Computed values

r²SCAN run on PbSnO3 in Fd-3m finished: bulk modulus K = 137 GPa
r2SCAN+rVV10 run on monoclinic C4H5CdN2O4P in P2_1/c finished: bulk modulus K = 27 GPa
r²SCAN run on tetragonal Ni6AlAs in P4/mmm finished: bulk modulus K = 205 GPa
r²SCAN run on orthorhombic Y3Ag2Zn9 in Immm finished: bulk modulus K = 87 GPa
r²SCAN run on tetragonal U4Al7Si5 in I4/mmm finished: bulk modulus K = 82 GPa
r2SCAN+rVV10 run on tetragonal ordered In0.5Al0.5Bi in I-42d finished: bulk modulus K = 42 GPa
r²SCAN run on NdCo2Al8 in Pbam finished: bulk modulus K = 112 GPa
r²SCAN run on cubic NbMnFeGa in F-43m finished: bulk modulus K = 145 GPa
r²SCAN run on rhombohedral Mg2Ni3Cu in R-3m finished: bulk modulus K = 129 GPa
r²SCAN run on monoclinic La5YS6 in C2/m finished: bulk modulus K = 86 GPa
r²SCAN run on tetragonal Ba4Sr4Ca5 in I4/m finished: bulk modulus K = 12 GPa
r2SCAN+rVV10 run on rhombohedral C2H3O3PPb in R-3 finished: bulk modulus K = 20 GPa